Calculated properties

Within a mean-field microkinetic model on rev-vdW-DF2 (worse than guessing on published processes), thermal ALD of Rh on Rh(111) from Rh(hfac)(CO)2, then HCHO (doses: 10 Pa for 2 s then 100 Pa for 10 s, with 5 s purges, hfac: hexafluoroacetylacetonate) (remark: this model missed its lab check; the model has no sink for the precursor's carbon, so any that stays limits growth; rests on which adsorbates are assumed to crowd each other; the precursor may go on decomposing, so the real window may end far lower; the film may be impure; near this end, a gap in growth may be false, as a full layer can jam in the model) is found to have a lower limit of the ALD temperature window (scanned from 50 to 400 °C) of 400 °C.
thermal ALD of Ru on Ru(0001) from Ru(PhEt)(chd), then O2, then CH3OH (doses: 10 Pa for 2 s then 100 Pa for 10 s then 100 Pa for 10 s, with 5 s purges, PhEt: ethylbenzene, chd: 1,3-cyclohexadiene) was studied in a mean-field microkinetic model on r2SCAN+rVV10//rev-vdW-DF2 (worse than guessing on published processes) (remark: this model missed its lab check; the model has no sink for the precursor's carbon, so any that stays limits growth), where its lower limit of the ALD temperature window (scanned from 50 to 400 °C) equals 175 °C.
thermally activated ALD of Ir on the (211) face of iridium by dosing bis(ethene)(cyclopentadienyl)iridium and then O3 (doses: 10 Pa for 2 s then 100 Pa for 10 s, with 5 s purges) was studied in a mean-field microkinetic model on r2SCAN+rVV10//rev-vdW-DF2 (worse than guessing on published processes) (remark: this model missed its lab check; every site acts as a step edge in the model; the precursor already loosens a ligand as it lands; the model has no sink for the precursor's carbon, so any that stays limits growth; saturation is unsure, as dense layers rebuild the surface), where its lower limit of the ALD temperature window (scanned from 50 to 400 °C) equals 375 °C.